First-principles data

Ti(N(CH3)2) adsorbed on Si-terminated C49-TiSi2(021) (axes a < c < b) by rev-vdW-DF2 → shortest Ti–Si bond length between adsorbate and surface 2.54 angstrom, nearest-neighbor distance from adsorbate Ti to surface Ti 2.86 angstrom, adsorbate Ti–N bond length 1.90 angstrom, adsorbate C–N bond length 1.45 angstrom